DFT results

According to rev-vdW-DF2, the reaction Ti(N(CH3)2)(NH2)(Cp)* → Ti(NH2)(Cp)* + N(CH3)2* on N/Ti-terminated TiN(100) has a TS Ti···N distance (bond cleavage) of 3.10 Å, a rigid-slab imaginary frequency at the first-order saddle point, given as a positive number of 167 cm-1, a transition-state net Bader charge of the adsorbate of -0.38 e and a zero-point energy contribution to the forward activation barrier of -0.06 eV.

At the rev-vdW-DF2 level, the reaction Ti(N(CH3)2)* → Ti* + N(CH3)2* on Si-terminated C49-TiSi2(021) (axes a < c < b) shows a TS Ti···N distance (bond cleavage) of 2.95 Å, a rigid-slab imaginary frequency at the first-order saddle point, given as a positive number of 115 cm-1, a transition-state net Bader charge of the adsorbate of 0.20 e and a zero-point energy contribution to the forward activation barrier of -0.01 eV.

At the rev-vdW-DF2 level, the reaction Ti(N(CH3)2)4* + H* → Ti(N(CH3)2)3* + HN(CH3)2* on Si-terminated TiSi(210) (axes b < c < a) shows a TS Ti···N distance (bond cleavage) of 3.82 Å, a N-H bond length in the transition state (forming bond) of 1.49 Å, a rigid-slab imaginary frequency at the first-order saddle point, given as a positive number of 1152 cm-1, a transition-state net Bader charge of the adsorbate of -0.22 e and a zero-point energy contribution to the forward activation barrier of -0.04 eV.

At the rev-vdW-DF2 level, the reaction Ti(N(CH3)2)(Cp)* → Ti(Cp)* + N(CH3)2* on Al-terminated γ-TiAl(110) shows a TS Ti···N distance (bond cleavage) of 3.11 Å, a rigid-slab imaginary frequency at the first-order saddle point, given as a positive number of 168 cm-1, a transition-state net Bader charge of the adsorbate of -0.38 e and a zero-point energy contribution to the forward activation barrier of -0.04 eV.